First-principles data

## Y₂O₃ (space group No. 11), -0.75% biaxial strain in the (010) plane
PBE0@PBE results
calculated Eg (direct): 5.275 eV
measured: unstrained Y2O3 (Ia-3): band gap 5.6 eV (approximate)